Calculated properties

[PBEsol ΔSCF on r²SCAN+rVV10 geometries] α-cristobalite SiO2(101) with 4.9 single silanols per nm², surface O atom (bonded to Si, and to Ru of the adsorbate; accepting an H bond from O; 0.4 Å below the adsorbate-free surface's top heavy atom) beside the adsorbed product of the step O-H* + RuCp2 → O-Ru(C5H5)* + CpH, coverage 0.61 per nm² (remark: its lab check passed, but had no case like this; the product may have lower forms): O 1s core-electron binding energy (CEBE) from the adsorbate-free substrate's vacuum level on a scale anchored to one measured line = 535.97 eV, O 1s BE shift from the substrate signal = -1.97 eV
[HSE06 ΔSCF on r²SCAN+rVV10 geometries] OH-terminated m-HfO2(-111) (terminal OH: 2.3 nm⁻², bridging OH: 2.3 nm⁻²), surface O atom (bonded to Hf, and to Hf of the adsorbate; level with the adsorbate-free surface's top heavy atom) beside the adsorbed product of the step (O)2Hf(C5H5)(NMe2)* + H2O → (O)2Hf(C5H5)(OH)* + HNMe2 (earlier: HfCp(NMe2)3 binds at O-H and loses NMe2 as HNMe2, then the grafted group loses NMe2 as HNMe2 to another O-H), at a coverage of 0.76/nm² (remark: its lab check passed, but had no case like this; the product may have lower forms): O 1s core-electron binding energy (CEBE) from the adsorbate-free substrate's vacuum level on a scale anchored to one measured line = 534.40 eV, O 1s BE shift from the substrate signal = -0.80 eV